Calculated properties

Task: estimate the r2SCAN meta-GGA result for a Zn atom (neighbours O at 1.94, 1.95 and 2.13 Å; H at 1.64 Å; nearest metal Ga at 2.99 Å; 1.64 Å from the defect) at interstitial H (charge -1; as H on metal; nearest metals Zn at 1.6 Å, Zn at 1.6 Å, Ga at 2.7 Å, Ga at 3.0 Å and Ga at 3.4 Å) in amorphous Ga-Zn oxide (Ga:Zn = 1:1) (remark: not checked against measurements; a learned potential made the glass; usually not the lowest form at this charge; includes a lasting rearrangement of the glass; without the cell's charged background, about 0.2 eV higher per unit of positive charge; with the core hole its sign may differ).
Answer: ΔEB(Zn 1s, initial state) with respect to the pristine-film Zn average 0.51 eV and initial-state contribution to the Zn 1s binding energy shift, referenced to the same atom with no defect present 0.38 eV

Q: What does r2SCAN meta-GGA give for interstitial Ag diffusion in hexagonal Ti₃SiC₂ [P6₃/mmc] (remark: not checked against measurements)?
A: The migration energy in the (001) plane is 0.07 eV and the solution energy at the highest saddle point, relative to bulk Ag is 2.25 eV.

Task: estimate the r2SCAN meta-GGA result for wz-GaN with a cation-site Gd concentration of 33.3% ((0001) epitaxial film, biaxial strain of +2%, alloy modelled by one Ga₃₂Gd₁₆N₄₈ SQS, spatially uniform P reversal passing through hexagonal BN-like layers) (remark: not checked against measurements).
Answer: ΔEsw (switching barrier) 279.7 meV per formula unit and energy difference between the reversed and initial states at fixed dopant positions 0.1 meV per formula unit

Q: What does rev-vdW-DF2 give for the reaction N2H4* → 2 NH2* on Mo(110) precovered with 1.1 PhMe per nm² (surface cell area 1.75 nm²) (remark: this method missed its lab check on clean surfaces' barriers)?
A: The activation energy from the adsorbed reactant is 0.27 eV and the reverse Ea relative to isolated adsorbed products is 2.97 eV.

Q: What does r²SCAN on HSE06 geometries give for the Sb-Zn pair (Sb_Sn–Zn_Sn) in rutile SnO₂ [P4₂/mnm] (charge 0, spin 1/2, about Cs symmetry, nucleus: Sn with 6 O at 2.06 to 2.08 Å, 4.8 Å from the atom with the most spin, mean of 2 alike)?
A: The net spin within the atom's Voronoi cell is 0.000 electrons.

Task: estimate the rev-vdW-DF2 result for the band of the O-H stretch of weakly hydrogen-bonded OH bonded to Ga and In (one mode per cell) at the reacting site before the step O-H* + O-Si(SiCl3)Cl2* → (O)2Si(SiCl3)Cl* + HCl (earlier: Si2Cl6 binds at O-H and loses Cl as HCl; SiCl3 = trichlorosilyl) on amorphous InGaZnO₄ surface with 6.9 OH groups per nm² (cell area 1.2 nm²) (remark: one small patch, and a learned potential made the glass).
Answer: mean bond distance of the stretching bonds 0.978 Å

Task: estimate the r2SCAN meta-GGA result for Ta incorporated on the Al sublattice (Ta_Al) in 2H-AlN (total spin moment of 2 μB in the 0 charge state and 3 μB in the -1 charge state) (remark: such values missed their lab check).
Answer: energy released on relaxing charge state 0 from the equilibrium geometry of charge state -1 to its own 1.15 eV, Huang–Rhys S of the final charge state 0 after a vertical transition at the geometry of charge state -1 45, effective phonon energy ħΩ in charge state 0, along the 0/-1 configuration coordinate 22 meV, energy released on relaxing charge state -1 from the equilibrium geometry of charge state 0 to its own 0.85 eV, Huang–Rhys S of the final charge state -1 after a vertical transition at the geometry of charge state 0 35 and effective phonon energy ħΩ in charge state -1, along the 0/-1 configuration coordinate 19 meV

Q: What does RPBE//rev-vdW-DF2 give for the dissociation of adsorbed Ni(CH₂CHCH₂)₂ into adsorbed Ni(CH₂CHCH₂) and CH₂CHCH₂ on the Al-terminated Ni₂Al₃(101̄1) surface (remark: this method puts whole depositions too far uphill)?
A: The reaction energy with each species adsorbed separately is -0.97 eV.

Q: What does HISS give for Si replacing C near the interface between nitrided SiO₂ and the 4H-SiC(112̄0) substrate (site coordinated to 4 Si in the 4H-SiC layer, at a distance of 3.8 Å from interface 2) (remark: one site in one model; the same calculation in HSE06 missed its lab check)?
A: The effective correlation energy U_eff at charge state +1 is 0.50 eV.

Q: What does RPBE give for a gallium dangling bond back-bonded to three nitrogen atoms near the interface of HfO₂ with the (0001) surface of GaN (0.7 Å into the GaN from interface 1, the Ga face, (0001), of GaN against HfO2, total charge 0, reaction: Ga• + H2 → Ga-H + H) (remark: one path at one site in one model; not checked against measurements)?
A: The reaction energy from isolated reactants to isolated products is 1.33 eV.

Q: What does r²SCAN+rVV10 give for the etch step (*Ge)2(*GeH)Ge(SH) + HF(g) + H2O(g) → (*Ge)(*GeH)GeF(SH) + *GeH + H2O(g) (HF breaking the Ge-Ge back bond, with H2O as the proton's relay) on Ge(100)-(2×1), with one SH and one H on each dimer, and every SH on the same side of the row (at a site where one Ge atom starts bonded to S at 2.26, Ge at 2.45, Ge at 2.46, Ge at 2.50 Å, 1.28 nm² cell)?
A: The bond distance of the new Ge–F bond in the final state is 1.77 Å and the bond distance of the new Ge–H bond in the final state is 1.53 Å.

Task: estimate the HSE06 (relaxed in HSE06) result for an O vacancy in amorphous In-Sn oxide (In:Sn = 5:1) (Fermi level at the conduction band minimum, against ½O2) (remark: a learned potential made the glass; not checked against measurements; some of its traps are shallow in r2SCAN, and may ionise in a larger cell; at some sites another trap is over 1 eV lower).
Answer: standard deviation of the site-dependent formation energy for the charge state q = 0 0.79 eV

Task: estimate the r2SCAN meta-GGA result for Y diffusion via vacancies in cubic TiC [Fm3̄m] (replacing titanium, with a titanium-site vacancy as its partner) (remark: not checked against measurements; an upper bound; a lower path may be missing; activation energies built on it missed their lab check).
Answer: Em (3D) 5.52 eV and highest saddle-point energy for solute jumps, relative to the most stable solute–vacancy pair 5.44 eV

Task: estimate the r²SCAN on HSE06 geometries result for the Al-Ga pair (Al_Hf–Ga_Hf) in HfZrO₄ [Pc] (polar orthorhombic phase, Hf and Zr in alternate (001) planes, charge -1, spin 1/2, about C1 symmetry, nucleus: Hf with 7 O at 2.05 to 2.30 Å, 3.59 Å from the atom with the most spin) (remark: this charge is never the stable one; the isotropic part lacks core polarization).
Answer: ¹⁷⁷Hf isotropic hyperfine parameter a_iso -9.09 MHz and ¹⁷⁷Hf anisotropic hyperfine parameter b (A∥ = a + 2b) 0.49 MHz

Task: estimate the HSE06 on r²SCAN geometries result for an O atom (bonded to 3 In at 2.11 to 2.16 Å) in In-Ga-Zn oxide (amorphous, 4:1:1 metal atomic ratio) (quenched structure 5, no defects) (remark: such values missed their lab check; a learned potential made the glass).
Answer: ¹⁷O NMR quadrupolar coupling parameter C_Q 3.33 MHz

Task: estimate the HSE06-D3(BJ)//r²SCAN+rVV10 with a ωB97M-V cluster correction result for the reaction Si-H* + WF6 → Si-WF5* + HF (ligand exchange on a hydrogen-ended surface) on 4H-SiC(0001), with one H on each top Si atom (0.98 nm² cell) (remark: not checked against measurements; on the hexagonally stacked one of this polytype's two terraces).
Answer: reactant Ead (negative for exothermic adsorption) -0.30 eV, ΔE_rxn (separated reactants → separated products) 1.96 eV, energy of reaction with all products still adsorbed, relative to the isolated reactants 2.22 eV and ΔE for desorption of the volatile product -0.26 eV

Task: estimate the RPBE result for a supported Co_2 cluster on bare RuAl(110) (lowest-energy isomer identified, without surface reaction) (remark: the same calculation in r2SCAN+rVV10 missed its lab check).
Answer: average adatom–adatom binding energy per atom of the cluster, isolated-adatom reference (positive = attractive) 0.03 eV, energy cost of splitting off one atom as an isolated adatom 0.06 eV, energy per metal atom referenced to the bulk phase of the metal 0.88 eV and average energy per atom needed to remove all atoms of the cluster from the surface to vacuum as free atoms 3.47 eV

Task: estimate the r²SCAN+rVV10 result for calcium and niobium co-doped zinc blende GaN, 25 at.% Ca and 12.5 at.% Nb on the cation sublattice (relaxed lattice parameters and positions (zero stress), one Ga₃₀Ca₁₂Nb₆N₄₈ SQS, no configurational averaging) (remark: not checked against measurements).
Answer: a-axis lattice parameter 4.713 Å

Task: estimate the r²SCAN molecular dynamics result for the recoil ejection of HfCl from the surface of hydroxylated monoclinic HfO2(001), with 7.6 bridging OH per nm², then modified (OH replaced by Cl: 5.7 per nm²) (Hf at z_top − 2.52 Å (z_top = highest atom), HfCl kicked as one unit along the outward normal with its shared ligands, bonded to the surface via 4 Hf-O, 1 Hf-Cl and 1 Cl-Hf, A = 1.06 nm², T = 0 K, 13.77 eV recoil, single trajectory) (remark: may be off, as the trajectory didn't conserve energy well).
Answer: potential energy change ΔV at 14.8 fs along the trajectory 1.57 eV, potential energy change ΔV at 31.3 fs along the trajectory 3.67 eV, potential energy change ΔV at 50.8 fs along the trajectory 5.44 eV, potential energy change ΔV at 74.8 fs along the trajectory 7.92 eV, potential energy change ΔV at 106.3 fs along the trajectory 10.10 eV and potential energy change ΔV at 152.8 fs along the trajectory 10.35 eV

Q: What does r²SCAN ΔSCF give for an O atom (of a hydroxyl; neighbours In at 2.16 Å (which has 6 O), In at 2.19 Å (6 O), In at 2.40 Å (4 O); H at 0.970 Å; 0.97 Å from the defect) at interstitial H (charge -1; as a hydroxyl; nearest metals In at 2.5 Å, In at 2.5 Å, In at 2.6 Å, In at 2.8 Å and Ga at 3.0 Å) in amorphous In-Ga-O with In:Ga = 1:1 (remark: a learned potential made the glass; metals trap two of the electrons, and in HSE06 such forms are almost never as stable as charge +1; includes a lasting rearrangement of the glass; without the cell's charged background, about 0.2 eV higher per unit of positive charge)?
A: The core-electron binding energy shift ΔCEBE of O 1s from the O mean in the defect-free film is 1.71 eV.

Q: What does TASK give for an As_Si substituent at a Si dangling-bond site with three N back-bonds near the Si₃N₄/polar-Al₀.₂₅Ga₀.₇₅N interfaces (depth 1.0 Å in a-Si₃N₄ from interface 2 with the N face (0001̄) of Al₀.₂₅Ga₀.₇₅N) (remark: one site in one model; the same calculation in HSE06 missed its lab check)?
A: The thermodynamic charge transition level ε(0/-1) referenced to the Al₀.₂₅Ga₀.₇₅N valence band maximum is 3.26 eV.

Q: What does r²SCAN + harmonic transition-state theory give for interstitial Cl diffusion in hexagonal HfB₂ [P6/mmm] (fastest direction: [001], at 1 bar HCl and 1 bar H₂, dilute limit, compound formation neglected) (remark: not checked against measurements)?
A: The log10 permeability in atoms/(m·s) at 100 °C is -177.4, the log10 permeability in atoms/(m·s) at 400 °C is -90.6 and the log10 permeability in atoms/(m·s) at 800 °C is -50.3.

Task: estimate the r²SCAN+rVV10 result for the reaction O-H* + O-Zn(OH)* → (O)2Zn* + H2O (condensation; following O-H* + ZnMe2 → O-ZnMe* + CH4 and then O-ZnMe* + H2O → O-Zn(OH)* + CH4; the grafted Zn is bonded to one O and one OH of the surface) on hydroxylated wz-ZnO(0001) with 5.6 bridging OH per nm² (1.08 nm² surface cell) (remark: not checked against measurements; may be largely strain; the polar slab has an unscreened field).
Answer: net reaction energy to the desorbed, separated products 2.03 eV, energy change of reaction up to the adsorbed products 1.16 eV and energy cost of desorbing the gaseous product from the surface 0.87 eV

Q: What does ωB97M-V/C-PCM//B3LYP-D4 give for aqueous-phase scission of the vanadium–oxygen bond in VO(OH)₂-OVO(OH)₂ (a molecular model for V₂O₅) by the F⁻ ion (3 additional explicit water molecules, 1 M etchant, pathway in which the metal first binds the incoming group) (remark: this method missed its lab check; a structure keeps a stray imaginary mode; includes the metal's uptake of water; the metal may hold too few waters; forms with a further bridge, which can be much lower, were left out)?
A: The Gibbs free energy of the reactant complex relative to the separated reactants at 25 °C is -8.7 kJ/mol.